Simulation summary

One impact of a neutral 75 eV Ar atom on bare Ru(0001) surface (normal incidence, aimed 0.1 Å from the topmost Ru atom, impact parameters 0.10 Å to top-layer Ru and 1.48 Å to Ru lying 2.0 Å below the top, slab temperature 0 K, depth measured from the topmost host atom (negative above it)) was studied in r²SCAN molecular dynamics (remark: one trajectory, not a mean), where its potential energy gain after 552.4 fs equals 16.26 eV.
Within r²SCAN molecular dynamics, one impact of a neutral 25 eV Ar atom on α-cristobalite SiO2(101) with 4.9 OCH3 per nm² (θi = 0°, impact parameters 2.00 Å to H (1.9 Å above the top) and 1.51 Å to H (0.6 Å above the top), T = 0 K, depth zero at the host's topmost atom and positive inward) (remark: the total energy wasn't well conserved; one trajectory, not a mean) is found to have a potential energy gain after 1.2 fs of -0.01 eV, a potential energy gain after 7.1 fs of 0.03 eV, a potential energy gain after 13 fs of 0.27 eV, a potential energy gain after 19 fs of 0.82 eV, a potential energy gain after 25 fs of 1.68 eV and a potential energy gain after 31.1 fs of 2.56 eV.
Within r²SCAN molecular dynamics, the recoil ejection of Ti from the surface of bare TiN(111), ending in Ti (outermost Ti atom with 3 Ti-N bonds to the surface, 7.34 eV recoil along the outward surface normal, 0.93 nm² cell, 0 K, single trajectory) is found to have a potential energy gain after 9.78 fs of 1.03 eV, a potential energy gain after 21.21 fs of 2.52 eV, a potential energy gain after 34.05 fs of 3.23 eV, a potential energy gain after 45.49 fs of 3.51 eV, a potential energy gain after 60.27 fs of 4.12 eV and a potential energy gain after 73.88 fs of 4.79 eV.
One impact of a neutral 25 eV Ne atom on Si(100)-(2×1):Cl with one Cl per dimer Si atom (vertical incidence, aimed 0.1 Å from the highest Si, line passing 0.75 Å from an Cl at z = +1.9 Å and 0.10 Å from an Si at z = 0 (z up from the top), slab 0 K, depth below the host's top atom, negative above) was studied in r²SCAN molecular dynamics (remark: one trajectory, not a mean), where its potential energy gain after 0.8 fs equals 0.01 eV, its potential energy gain after 5 fs equals 0.13 eV, its potential energy gain after 9.3 fs equals 1.62 eV, its potential energy gain after 13.9 fs equals 9.41 eV, its potential energy gain after 16.3 fs equals 12.24 eV and its potential energy gain after 20.5 fs equals 6.53 eV.
The recoil ejection of HfBr2 from the surface of monoclinic-phase HfO2 (-111), bare prior to replacing O with 2 Br (3.1 per square nanometre) (outward-normal kick to the whole HfBr2 group incl. shared ligands, 4 Hf-O and 3 Br-Hf bonds to the surface, Hf 2.50 Å below the highest atom, 1.31 nm² cell, 0 K, one trajectory, 30.62 eV recoil) was studied in r²SCAN molecular dynamics, where its potential energy gain after 114 fs equals 16.70 eV, its potential energy gain after 137.74 fs equals 15.90 eV, its potential energy gain after 168.04 fs equals 17.44 eV, its potential energy gain after 197.65 fs equals 15.99 eV, its potential energy gain after 233.07 fs equals 16.60 eV and its potential energy gain after 271.27 fs equals 17.52 eV.
Within r²SCAN molecular dynamics, the recoil ejection of Cu from the surface of initially bare Cu(110), then modified (added Cl: 8.4 per nm²) (kick along the outward normal to the Cu atom, which has 7 Cu-Cu and 2 Cu-Cl bonds to the surface and lies 1.82 Å below the highest atom, 0.72 nm² cell at 0 K, one trajectory after a recoil of 6.24 eV) is found to have a potential energy gain after 105.14 fs of 3.03 eV, a potential energy gain after 131.29 fs of 4.15 eV and a potential energy gain after 162.55 fs of 4.67 eV.
Within r²SCAN molecular dynamics, one impact of a neutral 25 eV Kr atom on monolayer of WSe2 (incident along the normal, on a line that passes 0.51 Å from Se at the top and 1.48 Å from W 1.7 Å below the top, slab at 0 K, depths below the host's highest atom, negative above it) (remark: one trajectory, not a mean) is found to have a potential energy gain after 73.6 fs of 12.20 eV, a potential energy gain after 107 fs of 12.30 eV, a potential energy gain after 135.2 fs of 15.85 eV, a potential energy gain after 161.4 fs of 15.96 eV, a potential energy gain after 187.3 fs of 14.83 eV and a potential energy gain after 228.5 fs of 15.35 eV.
Within r²SCAN molecular dynamics, the recoil ejection of GeH from the surface of Ge(100)-(2×1):H with one H per dimer Ge atom (single trajectory, recoil energy 8.04 eV, whole GeH group kicked along the outward surface normal, 3 Ge–Ge bonds to the surface, group's Ge atom 1.45 Å below the topmost atom, 1.28 nm² cell, 0 K) is found to have a potential energy gain after 12.97 fs of 1.03 eV, a potential energy gain after 25.45 fs of 2.72 eV, a potential energy gain after 39.38 fs of 4.18 eV, a potential energy gain after 55.92 fs of 4.42 eV, a potential energy gain after 76 fs of 5.19 eV and a potential energy gain after 97.51 fs of 5.38 eV.